First-principles data

crystal; system; functional; remark; average bond length for the stretching mode [Å]
low-cristobalite SiO₂(101) (single-silanol coverage: 4.9 nm⁻²); "band of the O-H stretch of hydrogen-bonded OH bonded to Si (the lower in wavenumber of 2 such; one mode per cell) at the reacting site after the step Ge-O-H* + Hf(NMe2)4 → Ge-O-Hf(NMe2)3* + HNMe2 (earlier: GeCl4 binds at O-H and loses Cl as HCl, then H2O replaces the grafted group's Cl with OH, releasing HCl (three times)), simulation cell of 1.6 nm²"; DFT (PBEsol); the product may have lower forms; 1.019
β-Si₃N₄(0001) with NH₂ and NH coverages of 6.0 and 6.0 nm⁻²; "band of the C-C stretch of CH3 bonded to C (mixed with the C-C stretch of C bonded to three C and Ru; the lower in wavenumber of 2 such; one mode per cell) at the reacting site after the step Ru(dmbd)(CO)3 → Ru(dmbd)(CO)2* + CO (dmbd = 2,3-dimethylbutadiene), simulation cell of 1.5 nm²"; rev-vdW-DF2; the product may have lower forms; 1.503